Simulation summary

Crystal, Symmetry, System, Theory, Result
triclinic Na2Ge3P3, P-1, "Mg incorporated on the Na sublattice (12-fold site), sublattice concentration 1/8", r2SCAN, "lattice constant a 3.611 angstrom; b-axis length 8.972 angstrom; unit-cell parameter c 11.29 angstrom; doped-site bond distance d_avg, averaged over the 12 nearest neighbours 3.301 angstrom; change in cell volume per atom -1.024 %"
tetragonal MnFeNi6, P4/mmm, "Co incorporated on the Ni sublattice (site 5 of 5), doped with 4.17% cobalt", PBEsol, DOS near EF (about ±0.4 eV) 0.930 states/eV per atom; spin polarization near EF -12.35 %; net spin magnetic moment per cell 38.69 μB; largest local spin magnetic moment μ_spin 3.131 μB